Calculations on the reaction C4H10O3P* + H2O → BuPO3H2 + OH* at a full inhibitor layer of butylphosphonic acid (bound by BuPO3H2 → PC4H10O3* + ½ H2; 5.6 per nm²) on bare (100) face of TiN (1.78 nm² supercell) with rev-vdW-DF2//r2SCAN+rVV10 (remark: r2SCAN+rVV10 missed its lab check on layers' densities and losses; a higher saddle may lie on the way; its electronic state is in doubt) yield an activation barrier (from the adsorbed state) of 1.75 eV.